DFT results

## In2SiCl6 [Fm-3m, no. 225]
HSE06 hybrid DFT results
computed smallest valence-to-conduction band separation at the same k-point: 3.75 eV

## K6O(O2)2 [C2/m, no. 12]
DFT (PBE) results
computed smallest valence-to-conduction band separation at the same k-point: 2.21 eV